DFT results

| formula | case | method | remark | log10(θ) at adsorption-desorption equilibrium for the intact molecule, 400 °C, reactions ignored |
|---|---|---|---|---|
| methylated a-SiO$_2$ (SiOCH model) with 2.8 Si-CH$_3$ and 1.4 OH per nm² | MoO2Cl2 adsorbed on a full inhibitor layer of trimethoxy(propyl)silane (bound by Si(nPr)(OMe)3 + H* → SiC5H13O2* + CH4O; 0.7 per nm²), 1.45 nm² cell, gas at 10 Pa | transition-state theory on r2SCAN+rVV10 | not checked against measurements; one patch of a glass that a learned potential made; the slab may have a lower form; with estimated vibrations | -9.9 |